Calculated properties

Within ωB97M-V//PBE0-D3(BJ), the gas-phase reaction Y(OEt)3 + H2O → Y(OH)(OEt)2 + EtOH (remark: not checked against measurements; the saddle lies below the separated products; the reactants first form a complex; the barrier from the reactants' complex may be much higher) is found to have an activation enthalpy at 298 K (one step, from separated reactants) of -77.3 kJ/mol, a Gibbs energy of activation at 298 K and 1 bar (one step, from separated reactants) of -27 kJ/mol, a Gibbs energy of activation at 500 K and 1 bar (one step, from separated reactants) of 8 kJ/mol and a Gibbs energy of activation at 700 K and 1 bar (one step, from separated reactants) of 43 kJ/mol.

Within RPBE on r²SCAN geometries, ruthenium hopping between interstitial positions in cubic ZrC (zirconium monocarbide) (space group Fm-3m, No. 225) (remark: not checked against measurements) is found to have a migration barrier (in all three dimensions) of 0.76 eV and a solution energy at the highest saddle (against bulk Ru) of 8.06 eV.

TiCl4 adsorbed on a full inhibitor layer of butanethiol (bound by BuSH + OH* → C4H9S* + H2O; 2.7 per nm²) on amorphous TiO2 with 4.1 OH/nm² (1.46 nm² cell, gas at 10 Pa) was studied in transition-state theory on HSE06-D3(BJ)//r²SCAN+rVV10 (remark: not checked against measurements; one patch of a glass that a learned potential made; with estimated vibrations), where its log10 of the equilibrium fractional coverage by the intact molecule, ignoring reactions (250 °C) equals 0.0.

Ta((CH3)3CN)(HN(CH3)2)(N(CH3)2)2(NH2) adsorbed on N-terminated ε-TaN(10-11) was studied in rev-vdW-DF2, where its net Bader charge on the adsorbate equals -0.47 e, its work function change on adsorption (one adsorbate per 1.96 nm²) equals -1.02 eV and its highest harmonic wavenumber of the adsorbate equals 3458 cm-1.

Within rev-vdW-DF2, the band of the symmetric N-H stretch of weakly hydrogen-bonded NH2 bonded to Ga (6 modes per cell) on GaN(0001) with 0.75 ML NH2 and 0.25 ML NH3 on the top-layer Ga atoms (1.0 nm² cell) (remark: not checked against measurements; the slab has an unscreened polarization field) is found to have an infrared intensity (per cell, field normal to the surface) of 0.5 km/mol.

Within r2SCAN, the point defect Al(Si) in zinc-blende carborundum (in its lowest form at each charge) (remark: not checked against measurements) is found to have a relaxation volume (charge 0) of 3.6 Å³, a slope of the formation energy with tensile biaxial strain in the (001) plane (charge 0) of -69 meV/%, a slope of the formation energy with tensile strain under uniaxial stress along [110] (charge 0, minimum over orientations) of -60 meV/% and a slope of the formation energy with tensile strain under uniaxial stress along [110] (charge 0, maximum over orientations) of -13 meV/%.

BFBr2⁺ → BFBr⁺ + Br (gas phase) was studied in ωB97M-V//ωB97X-D3(BJ) (remark: not checked against measurements), where its dissociation energy at 0 K equals 1.20 eV.

A Ga atom (neighbours O at 1.84, 1.85 and 1.89 Å; nearest metal Ga at 3.17 Å; 3.75 Å from the defect) with the most spin in its sphere at an O vacancy holding two H (charge +1; as one H on metal and a hydroxyl; the missing O was bonded to 3 Ga; nearest metals Ga at 2.0 Å, Ga at 2.2 Å, Ga at 2.6 Å, Ga at 2.7 Å and Ga at 2.9 Å) in Ga2O3 (amorphous) was studied in HSE06 on r²SCAN geometries (remark: a learned potential made the glass; this form is never the stable one in HSE06), where its net s spin on the atom (in its PAW sphere) equals 0.150 electrons, its net p spin on the atom (in its PAW sphere) equals 0.134 electrons and its net d spin on the atom (in its PAW sphere) equals 0.006 electrons.

Within rev-vdW-DF2, the ring → chain transition of a C6 cluster adsorbed on the silicon-terminated (10-12) face of TaSi2 (chain-C6: a chain of bare carbon atoms, ring-C6: a ring of bare carbon atoms) (remark: this method missed its lab check; the surface itself rearranges) is found to have an activation barrier from the adsorbed reactant of 0.63 eV.

Within B2GP-PLYP-D3(BJ)//ωB97X-D3(BJ), the gas-phase dissociative ionization e⁻ + AlMe2(iPr) → AlMe(iPr) + CH3⁺ + 2 e⁻ (remark: not checked against measurements) is found to have a thermochemical threshold energy at 0 K of 13.21 eV.

Within transition-state theory on rev-vdW-DF2//r²SCAN+rVV10, the reaction Si-H* + SiCl4 → Si-SiCl3* + HCl (ligand exchange on a hydrogen-ended surface) on H-terminated Si(100)-(2×1) with one H per dimer atom (1.18 nm² cell) (remark: not checked against measurements) is found to have a log10 of the rate constant of crossing the barrier in s⁻¹ (from the adsorbed state, 300 °C) of -2.9 and a log10 of the rate constant of crossing the barrier in s⁻¹ (from the adsorbed state, 400 °C) of -0.5.

Within transition-state theory on ωB97M-V, the gas-phase reaction PH2(CF3) → PH + CHF3 (remark: not checked against measurements; the program warned about an electronic state; the products need a change of spin) is found to have a log10 of the high-pressure rate constant in s⁻¹ (200 °C) of -20.2, a log10 of the high-pressure rate constant in s⁻¹ (300 °C) of -14.3 and a log10 of the high-pressure rate constant in s⁻¹ (400 °C) of -10.1.

A C atom (in C13H17HfO; bonded to 3 C and Hf; one of 2 alike) of reacted Hf(MeCp)2Me(OMe) (split into C13H17HfO (on Ru) and CH3 (on Ru)) on bare Ru(0001) (coverage 0.63 per nm²) was studied in r²SCAN+rVV10 (remark: other products may be lower), where its shortest bond length C-C equals 1.42 Å, its longest bond length C-C equals 1.49 Å, its bond length C-Hf equals 2.63 Å and its height above the adsorbate-free surface's top heavy atom equals 3.5 Å.

Within r²SCAN ΔSCF on r²SCAN+rVV10 geometries, a surface Ti atom (bonded to 5 N, and to Cl of the adsorbate; 0.1 Å below the adsorbate-free surface's top heavy atom; one of 3 alike) beside intact adsorbed AlCl3 on bare TiN(100) (coverage 0.86 per nm²) (remark: its lab check passed, but had no case like this) is found to have a core-level Ti 2p3/2 binding-energy shift (relative to the substrate's own line) of 0.06 eV, an initial-state part of the Ti 2p3/2 shift (relative to the substrate's own line) of 0.15 eV and a final-state (screening) part of the Ti 2p3/2 shift (relative to the substrate's own line) of -0.09 eV.

Within r²SCAN+rVV10//rev-vdW-DF2, the reaction Ir(cod)(Cp)* + O* → Ir(cyclo[CCHCHCHCH])(cod)* + OH* on Ir(111) (cod: 1,5-cyclooctadiene) (remark: the same calculation in rev-vdW-DF2 missed its lab check; a lower path, on which other bonds change too, may exist; only an estimate, as no saddle converged) is found to have an activation barrier from the separately adsorbed reactants of 0.79 eV.

Within r²SCAN+rVV10, the etch step (*O)3SiBr + HF(g) → (*O)2SiBrF + *OH (HF breaking the Si-O back bond) on hydroxylated α-cristobalite SiO2(101) (4.9 OH/nm², single silanols) (1.63 nm² cell) (remark: charges from the smooth valence density) is found to have a total Bader charge of the atoms that came from the gas (with the products adsorbed) of -0.15 e.

Within PBEsol, a single Cu adatom on the Ta_0.75W_0.25 top layer of Ta(110) (remark: the same calculation in r2SCAN+rVV10 missed its lab check on metal adatoms; the added element's arrangement is assumed) is found to have an adsorption energy from the free atom (negative if bound) of -4.043 eV.

Within binary-encounter-Bethe (BEB) theory on Hartree-Fock orbitals with an ωB97M-V threshold, gaseous SbO2Cl (name: chlorodioxoantimony) (remark: not checked against measurements) is found to have a total electron-impact ionization cross section at 100 eV of 8.69 Å², a total electron-impact ionization cross section at 200 eV of 7.14 Å², a total electron-impact ionization cross section at 500 eV of 4.30 Å² and a total electron-impact ionization cross section at 1000 eV of 2.63 Å².

B on Si's site in Si2N2O (space group Cmc21) (charge +1, spin 1, about C1 symmetry, nucleus: N with 1 B at 1.63 Å and 2 Si at 1.82 Å, with the most spin) was studied in PBEsol on HSE06 geometries, where its isotropic ¹⁴N hyperfine coupling a equals 8.56 MHz, its axial ¹⁴N hyperfine coupling b (A∥ = a + 2b) equals 13.2 MHz, its quadrupole coupling eQVzz/h of ¹⁴N equals 1.81 MHz and its net spin on the atom (in its Voronoi cell) equals 0.566 electrons.

gaseous SrF2 was studied in PBE0-D3(BJ), where its dipole moment equals 5.97 D, its HOMO energy equals -8.50 eV, its computed HOMO-LUMO gap equals 6.86 eV, its zero-point energy equals 6.3 kJ/mol, its standard entropy at 298 K equals 286 J/(mol K) and its harmonic wavenumber of the strongest infrared band equals 479 cm-1.

the formation of the RhF2⁺/O⁻ ion pair in electron collisions with free RhOF2 molecules was studied in B2GP-PLYP-D3(BJ)//ωB97X-D3(BJ) (remark: not checked against measurements), where its thermochemical threshold energy at 0 K equals 12.86 eV.

one Zr atom on suspended single-layer h-BN with a double vacancy (where it lands) was studied in r²SCAN+rVV10, where its Bader charge of Zr equals 1.60 e, its Hirshfeld moment of Zr equals 1.21 μB, its net spin moment equals 2 μB, its shortest Zr-N distance equals 2.04 Å and its shortest Zr-B distance equals 2.43 Å.

Within PBEsol ΔSCF on r²SCAN geometries, Mg on In's site in zinc-blende InP (space group F-43m) (charge -1, atom: In with 4 P at 2.53 to 2.57 Å, 4.1 Å from the defect) (remark: such values missed their lab check, which had only other elements; one k-point can split like atoms by about 0.3 eV) is found to have a core-level In 3d binding-energy shift (relative to the perfect crystal) of -0.26 eV.

Within B2GP-PLYP-D3(BJ)//ωB97X-D3(BJ), cleavage of the WSCl2–Cl bond in gas-phase WSCl3 (remark: not checked against measurements; a ground state's spin is unsure) is found to have a bond dissociation energy at 0 K of 4.00 eV.

an isolated system of one neutral silicon atom and one neutral silver atom (lowest electronic state found) was studied in scalar-relativistic r²SCAN, where its highest occupied orbital energy (0.5 Å apart) equals -6.41 eV, its highest occupied orbital energy (0.6 Å apart) equals -6.31 eV, its highest occupied orbital energy (0.7 Å apart) equals -6.64 eV, its highest occupied orbital energy (0.8 Å apart) equals -5.64 eV, its highest occupied orbital energy (0.9 Å apart) equals -5.45 eV and its highest occupied orbital energy (1 Å apart) equals -5.53 eV.

the first transition state for H3PO4-assisted hydrolysis of the Si–O bond in SiF3-OSiH3 (SiO2 cluster model) in aqueous solution (3 further explicit waters, etchant at 1 mol/L, associative path; at this point: Si-O forms) was studied in B3LYP-D4/C-PCM, where its Si-O distance (bond to the leaving group) equals 1.592 Å, its magnitude of the imaginary frequency equals 141 cm-1, its Si-O distance (forming bond) equals 2.256 Å and its angle between the forming bond and the bond to the leaving group equals 87 degrees.

an isolated system of one neutral nitrogen atom and one neutral yttrium atom (lowest electronic state found, spin-unrestricted) was studied in scalar-relativistic MP2 (remark: unlike r2SCAN's), where its net number of unpaired spins (0.7 Å apart) equals 0.00 and its net number of unpaired spins (0.8 Å apart) equals 0.00.

Within PBEsol, randomly distributed substitutional Cl on C sites in cubic TiC (titanium monocarbide) (space group Fm-3m, No. 225) (5.8 per 100 lattice sites, or 12% of the C sites) is found to have a density of states at the Fermi level of 0.26 states/(eV atom).

Within rev-vdW-DF2, the CH2CH2CHCHCH ring adsorbed on Al/Sc-terminated Al3Sc(111) is found to have a shortest bond from adsorbate C to surface Sc of 2.43 Å, a shortest bond from adsorbate C to surface Al of 2.25 Å and a longest C-C bond length within the adsorbate of 1.55 Å.

dissociation of adsorbed Si3H8 into SiH3SiH2SiH2* and H* on Si-terminated C54 TiSi2(111) was studied in rev-vdW-DF2 (remark: it probably has a faster way to split), where its Si-H distance in the transition state (breaking bond) equals 1.82 Å, its magnitude of the transition state's imaginary frequency (rigid slab) equals 486 cm-1, its net Bader charge on the adsorbate in the transition state equals -0.56 e and its zero-point correction to the forward barrier equals -0.03 eV.

an extra Mg atom in amorphous SiO2 with one OH group to six Si (charge +2, Fermi level at mid-gap, mean over cells' lowest sites) was studied in PBEsol on r²SCAN geometries (remark: not checked against measurements; the glass is a bond-switching model), where its solution energy (against bulk Mg) equals -0.88 eV and its solution energy (against a free Mg atom) equals -2.60 eV.

Within rev-vdW-DF2, CH2C(N)N adsorbed on NiSi(111) exposing both Ni and Si atoms (remark: this method missed its lab check) is found to have a formation energy (against CH4(g), NH3(g) and H2(g)) of 2.12 eV.